Relaxed structures from a DFT study of the aqueous cleavage of the Si-N bond of Si(NH2)3-NH2 (a cluster model of silicon nitride) by HF2⁻ with NH4⁺; 3 further explicit waters, its parts already together

They can include metastable forms and fragments. Learned potentials proposed many of the starting structures.

An intermediate (2 F, 19 H, 5 N, 3 O and 1 Si atoms, singlet), relaxed in B3LYP-D4 in a continuum of water:
30
pbc="F F F"
N 0.724 -1.141 -0.185
Si -0.68 -1.226 1.026
N -1.288 0.487 0.256
N -0.451 -0.454 2.533
N -2.08 -2.003 0.361
F -0.048 -2.702 1.607
F -0.342 0.124 -2.407
N 2.799 0.518 0.84
O 1.138 2.199 -2.072
O -1.67 -2.172 -2.536
O 0.593 2.773 0.542
H 1.114 -2.07 -0.369
H 1.525 -0.547 0.193
H -1.297 0.45 -0.777
H -0.673 1.284 0.495
H -0.709 0.504 2.745
H -0.139 -0.966 3.352
H -2.293 -2.94 0.7
H -2.943 -1.478 0.235
H -1.829 -2.243 -1.567
H 2.343 1.422 0.993
H 0.795 2.66 -0.422
H 3.593 0.684 0.219
H 0.174 3.643 0.614
H 0.551 1.407 -2.256
H 0.875 2.871 -2.718
H 3.184 0.219 1.738
H 0.447 -0.727 -1.101
H -2.23 0.74 0.569
H -1.182 -1.316 -2.606
